indium zinc oxide (amorphous, 1 In per 3 Zn), O atom (bonded to 3 Zn; 3.95 Å from the defect) at interstitial H (charge +1; as a hydroxyl; nearest metals Zn at 2.2 Å, Zn at 2.3 Å, Zn at 2.5 Å, Zn at 2.7 Å and Zn at 2.7 Å) by DFT-r2SCAN (remark: not checked against measurements; a learned potential made the glass; without the cell's charged background, about 0.2 eV higher per unit of positive charge; with the core hole its sign may differ) => ΔEB(O 1s, initial state) with respect to the pristine-film O average -0.39 eV, ΔEB(O 1s, initial state) with respect to the same site in the defect-free cell 0.07 eV
Zn at the Σ9 (221)[1-10] symmetric tilt grain boundary in fcc Rh, one solute atom per 0.87 nm² by DFT-r2SCAN (remark: not checked against measurements; the host has moments that may be an artifact) => solute energy at the fracture surface, left in place after cleavage, relative to substitutional solution in bulk Rh (negative = segregates) -0.52 eV
O vacancy defect near the polar-face SiO2/4H-SiC interface, model no. 3, 0.8 Å into the amorphous SiO2 from interface 1, the Si face, (0001), of 4H-SiC against SiO2 by DFT-HSE06 (remark: one site in one model; one charge is only metastable; this method missed its lab check) => thermodynamic transition level ε(+2/0) relative to the 4H-SiC valence band maximum -0.22 eV, thermodynamic transition level ε(+1/0) relative to the 4H-SiC valence band maximum -1.09 eV
splitting of SiH3N(CH3)2* into N(CH3)2* and SiH3* on the silicon-terminated (110) face of Mo3Si already carrying 8.9 adsorbed chlorine atoms per square nanometer, 1.35 nm² cell by RPBE//rev-vdW-DF2 (remark: the surface itself rearranges; the layer rearranges into a higher form than its reference, and a lower one may exist) => TS energy vs. gas-phase reactant 4.53 eV
monoclinic zirconia, (Sr(Zr) + Va(O)) complex, charge 0, on the O site with 3 Zr at 2.05 to 2.16 Å by DFT-r2SCAN (remark: such values missed their lab check, which had only other elements) => initial-state Zr 3d core-level binding energy shift relative to the pristine crystal for an atom 2.8 Å from the defect center -0.15 eV, initial-state Zr 3d core-level binding energy shift relative to the pristine crystal for an atom 3.0 Å from the defect center 0.20 eV, initial-state Zr 3d core-level binding energy shift relative to the pristine crystal for an atom 3.9 Å from the defect center -0.17 eV
bare Nb(110), ordered monolayer of the thiol C6H6S (R-SH → RS* + ½ H2, R = phenyl), 3.72 molecules per nm², 2 per cell by rev-vdW-DF2 (remark: this kind of calculation missed its lab check; a ring has leant over, and binds through its carbons) => z_max(molecules) − z_max(uncoated surface), excluding H atoms 4.4 Å
MgO (Fm-3m), Ti on Mg's site, charge +1, 1 unpaired electron, no free-carrier scattering, 1e20 defects/cm³ by r2SCAN + T-matrix and Boltzmann transport (remark: this method missed its lab check on dopants that give free carriers; leaves out scattering by the defect's spin or reorientation) => mean phonon-defect scattering rate at 2 THz (mass perturbation only) 0.095 ns⁻¹, mean phonon-defect scattering rate at 3 THz (mass perturbation only) 0.61 ns⁻¹, mean phonon-defect scattering rate at 4 THz (mass perturbation only) 2.8 ns⁻¹, mean phonon-defect scattering rate at 6 THz (mass perturbation only) 52 ns⁻¹, mean phonon-defect scattering rate at 8 THz (mass perturbation only) 49 ns⁻¹, mean phonon-defect scattering rate at 12 THz (mass perturbation only) 15 ns⁻¹
wurtzite aluminum nitride, (Hf(Al) + Zn(Al)) complex, charge +1, spin 1/2, about Cs symmetry, nucleus: Al with 4 N at 1.89 to 1.90 Å, 2.89 Å from the atom with the most spin by PBEsol on HSE06 geometries => ²⁷Al quadrupolar coupling constant 1.62 MHz, atomic spin population (Voronoi partitioning) -0.002 electrons
BN (F-43m), C on B's site next to O on N's site, in its lowest form at each charge by DFT-r2SCAN (remark: not checked against measurements) => ε(0/−) − Ev 4.88 eV, pressure dependence of the (0/-1) level above EV, d(ET − EV)/dP 29 meV/GPa, pressure coefficient of the energy separation from the (0/-1) level up to the CBM -25 meV/GPa
(10-10) face of beta-Si3N4 carrying 4.5 NH2 sites and 4.5 NH sites per nm², band of the antisymmetric N-C stretch of CH3 bonded to N (3 modes per cell) at the reacting site after the step N-H* + Hf(NMe2)4 → N-Hf(NMe2)3* + HNMe2, 1.3 nm² cell by r2SCAN+rVV10 (remark: not checked against measurements; the product may have lower forms) => infrared intensity I⊥ (per cell, field perpendicular to the surface plane) 18 km/mol
bare NiAl(110), ordered monolayer of the amine C10H6F17N (R-NH2 → RNH2*, R = 1H,1H,2H,2H-perfluorodecyl), 3.46 molecules per nm², 2 per cell by r2SCAN+rVV10 on rev-vdW-DF2 geometries (remark: this kind of calculation missed its lab check; such changes were mostly too negative) => ΔΦ -1.58 eV
P solute at the Σ5(210)[001] STGB in fcc Ir, substituting for Ir 0.6 Å from the boundary plane, one solute atom per 0.83 nm² by DFT-r2SCAN (remark: this method missed its lab check; the solute relaxes over 1 Å off that site) => dopant or impurity segregation energy, bulk Ir substitutional site as zero (negative if trapped) -1.55 eV